First-principles data

At the DFT (r2SCAN) level, Na3Sc3RuO8 (R-3m) shows an average Bader charge of Na of 0.87 e, an average Bader charge of Sc of 2.06 e, an average Bader charge of Ru of 1.75 e and an average Bader charge of O of -1.32 e.
According to r2SCAN+rVV10, rhombohedral BaSrCuGe (R3m, #160) has an average Bader charge of Ba of 0.93 e, an average Bader charge of Sr of 0.81 e, an average Bader charge of Cu of -0.49 e and an average Bader charge of Ge of -1.25 e.